DFT results

r2SCAN ΔSCF predicts that chlorine at the carbon position complexed with oxygen at an interstitial site (Cl(C)–O(i)) in 4H-SiC (4H polytype, charge +1, on the C site with 4 Si at 1.89 Å, atom: O with 2 Si at 1.64 Å, part of the defect) (remark: such values missed their lab check) has an O 1s XPS chemical shift vs. O on the C site (q = +2) of -3.30 eV, an O 1s BE shift due to initial-state effects, relative to the O-on-C defect at q = +2 of -4.02 eV and a final-state screening term in ΔEB(O 1s) relative to O_C(q = +2) of 0.72 eV.

B2GP-PLYP-D3(BJ)//ωB97X-D3(BJ) predicts that the gas-phase dissociative ionization e⁻ + Ti(MeCp)F3 → TiF3 + MeCp⁺ + 2 e⁻ (remark: not checked against measurements; a ground state's spin is unsure) has a thermochemical threshold at 0 K of 11.19 eV.

ωB97X-D3(BJ) predicts that gaseous Ir(NMe2)2 (name: bis(dimethylamido)iridium) has an Ir–N distance (center to ligand) of 1.881 Å and a N-Ir-N bond angle of 178 degrees.

r2SCAN+rVV10 gives the reaction O-SiH(NMe2)2* + OH → O-Si(NMe2)2(OH)* + H (ligand's substitution by a radical; following O-H* + SiH(NMe2)3 → O-SiH(NMe2)2* + HNMe2; the grafted Si is bonded to one O of the surface) on alpha-cristobalite SiO2 (101) surface, single silanol coverage 4.9 /nm² (1.63 nm² cell) a zero-point energy correction to the transition-state energy relative to the separated reactants of 0.02 eV and a ZPE contribution to the overall reaction energy, with reactants and products both at infinite separation of -0.08 eV.

DD-PBE0 gives the F-for-O substitution in amorphous In-Zn oxide with 1 In to every 3 Zn (at an O site originally bonded to Zn at 1.95 Å, Zn at 1.99 Å, Zn at 2.04 Å, In at 2.08 Å, Fermi level at the conduction band minimum, against ½F2 and ½O2) (remark: a learned potential made the glass; not checked against measurements; one site in one model; may include the glass's own relaxation; the ion has left its site, so it's more like an interstitial near a neutral vacancy) a defect formation energy E^f[X^q] for q = -1 of 0.05 eV.

r2SCAN + spin-orbit coupling gives Ta2Be17 in R-3m (r2SCAN structure) a product of bulk resistivity and electron mean free path for current along a, with constant mean free path of 16.5 ×10⁻¹⁶ Ω m², a product of bulk resistivity and electron mean free path for current along c, with constant mean free path of 14.6 ×10⁻¹⁶ Ω m² and a product of bulk resistivity and electron mean free path ρ0λ (constant λ, conductivity averaged over directions) of 15.8 ×10⁻¹⁶ Ω m².

a mean-field microkinetic model on optB88-vdW//rev-vdW-DF2 (worse than guessing on published processes) gives thermal MoSi2 ALD on Si-terminated hexagonal MoSi2(10-11) using a MoF6/SiH3Cl pulse sequence (doses: 10 Pa for 2 s then 100 Pa for 10 s, with 5 s purges) (remark: this model missed its lab check; some by-products' volatility is assumed; saturation is unsure, as dense layers rebuild the surface; no growth of MoSi2; that may be false, as this functional puts deposition too far uphill) a net Mo loading per cycle at T = 100 °C of 0.00 atoms/nm² and a net Si loading per cycle at T = 100 °C of 0.00 atoms/nm².

RPBE//rev-vdW-DF2 predicts that NO/Cu(111) (0.9 nm² cell) (remark: lies above a mixture of thinner and denser layers in rev-vdW-DF2) has an adsorption energy per adsorbate averaged over the adlayer, 15.5 per square nanometre, negative if bound of -0.11 eV.

PBE0-D3(BJ) predicts that gaseous GeF4(AsH3) has a dipole moment μ of 1.47 D, an E_HOMO of -8.26 eV, a computed E_gap (HOMO-LUMO) of 6.41 eV, a zero-point correction of 85.7 kJ mol⁻¹, a standard absolute molar entropy, 298 K of 423 J/(mol K) and a harmonic wavenumber of the strongest infrared band of 790 cm^-1.

HSE06 on r2SCAN geometries predicts that bulk SnO2 (P42/mnm) in which Cl substitutes for 3.12 mol% of the O (dopant density 1.7×10²¹ cm⁻³) (periodic array of neutral dopants, at the undoped r2SCAN lattice, site symmetry mm2, no spin-orbit coupling) (remark: not checked against measurements; another form is close in energy, and other methods may prefer it) has a ratio of free-electron concentration to dopant concentration of 1.

DD-PBE0 on r2SCAN geometries gives an extra Zn atom in porous organosilicate glass (SiCOH) with two methyl groups to three Si (mean over cells' lowest sites) (remark: not checked against measurements; the glass is a bond-switching model) a (+1/+2) thermodynamic transition level above the valence band edge of 4.88 eV and a (0/+1) thermodynamic transition level above the valence band edge of 4.88 eV.

PBEsol on HSE06 geometries predicts that interstitial Tc in diamond cubic Si in Fd-3m (charge -1, spin 1, about Td symmetry, nucleus: Si with 4 Si at 2.36 Å, 6.08 Å from the atom with the most spin, mean of 24 alike) (remark: sensitive to the k-mesh; the isotropic part lacks core polarization) has a ²⁹Si isotropic hyperfine coupling constant of -5.49 MHz and a ²⁹Si anisotropic HFCC A_aniso (A∥ = A_iso + 2A_aniso) of -0.34 MHz.

r2SCAN+rVV10 predicts that single palladium atom on free-standing graphene with a divacancy whose 4 rim carbons each carry one H (remark: this method missed its lab check) has a binding strength at the deepest site, measured from the isolated atom (positive if bound) of 1.80 eV, an energy of the transition state for crossing the sheet, with the free atom as zero of -0.70 eV, an energy relative to bulk Pd at its deepest site of 2.64 eV, an energy relative to bulk Pd at the transition state for passing through of 3.74 eV, a most favorable site energy, adatom on the perfect sheet as reference of -0.28 eV and an energy difference between the penetration transition state and an adatom on the pristine sheet, positive if the transition state is higher of 0.82 eV.

B2GP-PLYP-D3(BJ)//ωB97X-D3(BJ) gives the unimolecular decomposition of TiH2Cl2(g) to TiHCl2(g) and H(g) (remark: not checked against measurements) a dissociation energy at 0 K of 2.21 eV.

r2SCAN+rVV10//rev-vdW-DF2 predicts that the reaction SiH2I* → SiH2* + I* on Si-terminated CoSi2(111) (remark: not checked against measurements) has a reaction energy for separately adsorbed reactants and products of -0.56 eV.

r2SCAN predicts that an O atom (bonded to 2 Ga and 1 Zn; to 2 Ga and 2 Zn without the defect; 3.82 Å from the defect) at interstitial H (charge -1; as H on metal; nearest metals Ga at 1.7 Å, Ga at 1.8 Å, Ga at 3.2 Å, Ga at 3.3 Å and Ga at 3.6 Å) in amorphous Ga-Zn oxide (Ga:Zn = 2:1) (remark: such values missed their lab check; a learned potential made the glass; usually not the lowest form at this charge; includes a lasting rearrangement of the glass) has a ¹⁷O QCC (C_Q) of 5.55 MHz and a η (EFG) of 0.27.

PBEsol gives the band of the N-H stretch of weakly hydrogen-bonded NH bonded to two Si (one mode per cell) at the reacting site before the step N-H* + Hf(NEtMe)4 → N-Hf(NEtMe)3* + HNEtMe on β-Si3N4(0001) with 6.0 NH2 and 6.0 NH per nm² (1.5 nm² cell) a mean length of the bonds involved in the stretch of 1.040 Å.

r2SCAN with a full core hole gives an O atom (neighbours Ga at 1.88 Å (which has 4 O), Ga at 1.92 Å (5 O), In at 2.11 Å (4 O); 3.41 Å from the defect) at an O vacancy (charge 0; the missing O was bonded to 2 In and 2 Zn; nearest metals In at 1.8 Å, In at 2.2 Å, Zn at 2.5 Å and Zn at 2.6 Å) in low-density a-InGaZnO4 model with ρ = 5.24 g·cm⁻³ (1 eV broadening, energy scale calibrated to ZnO's measured peak) (remark: such values missed their lab check; a learned potential made the glass) a rising-edge energy at 0.25 Mb in the O K-edge absorption spectrum of 531.58 eV, a spectral centroid Ec of the oxygen K-edge absorption in the range 528 to 548 eV of 538.79 eV, a location of the 1st of 5 maxima in the O K-edge absorption cross-section of 535.4 eV, an O K-edge absorption peak energy (2nd of 5 peaks) of 537.6 eV, an energy of the 3rd of 5 absorption maxima at the oxygen K edge of 539.9 eV and an O K-edge XANES peak energy (peak 4 of 5) of 544.2 eV.

r2SCAN-D4//ωB97X-D3(BJ) gives the gas-phase dissociative ionization e⁻ + SnCl2(OEt) → SnCl(OEt)⁺ + Cl + 2 e⁻ (remark: not checked against measurements) a thermochemical threshold at 0 K of 11.03 eV.

transition-state theory on r2SCAN+rVV10 gives the reaction Si-OH + HF → Si-F + H2O of one molecule with one Si-OH bond in amorphous SiO2 (OH/Si = 1/6, modeled as Si36O75H6) (at one 1.61 Å bond picked as typical, with the attacked Si bonded to 4 O, and the leaving O to 1 H and 1 Si at an angle of 119° to the bond) (remark: not checked against measurements; the glass is a bond-switching model; may be several orders of magnitude too high; a higher saddle may lie on the way; no tunnelling or back reaction) a common logarithm of the rate constant in s⁻¹ at T = 25 °C, given a molecule neighboring the bond of -5.4 and a log10 of the reaction rate per bond in s⁻¹ at 25 °C, in equilibrium with the gas at 1 bar of -5.8.

rev-vdW-DF2//r2SCAN+rVV10 gives the reaction Ru(tmm)(CO)3 → Ru(tmm)(CO)2* + CO* (Ru(tmm)(CO)3 = tricarbonyl(trimethylenemethane)ruthenium) at a full inhibitor layer of (dimethylamino)trimethylsilane (bound by SiMe3(NMe2) → SiC5H14N* + ½ H2; 1.9 per nm²), less one molecule per cell, on clean Ru(0001) surface (1.57 nm² cell) (remark: not checked against measurements) a ΔE_rxn (separated reactants → adsorbed products) of -2.98 eV.

rev-vdW-DF2 predicts that the reaction W(Cp)* + O* → W* + cyclo[CH(O)CHCHCHCH]* on W(110) (remark: this method missed its lab check; the saddle is only one stage's, and another may be higher; the barrier may be too low, as DFT didn't follow the whole path; DFT didn't follow the whole path) has a ΔE‡ from the separately adsorbed reactants of 2.21 eV.

r2SCAN predicts that an O vacancy (charge +1; the missing O was bonded to 3 Ga; nearest metals Ga at 1.7 Å, Ga at 1.8 Å, Ga at 2.3 Å, Ga at 2.7 Å and Ga at 3.4 Å) in amorphous In-Ga oxide (In:Ga = 1:5) (remark: not checked against measurements; a learned potential made the glass; the structure isn't a minimum in HSE06; this form is never the stable one in HSE06) has a square root of the second central moment of the full EPR spectrum due to In, Ga and H hyperfine interactions of 64.0 mT, an rms width of the whole ESR spectrum from In, Ga and H hyperfine coupling with the dominant nucleus omitted of 31.1 mT and a PR_spin (fraction of cell, ≈180 atoms) of 0.045.

rev-vdW-DF2//PBE0-D3(BJ) predicts that the gas-phase reaction Ru(C2H5)Cp(CO)2 → Ru(C2H5)(CO)2 + Cp (remark: not checked against measurements) has a ΔHr(T = 298 K) of 377.2 kJ mol⁻¹.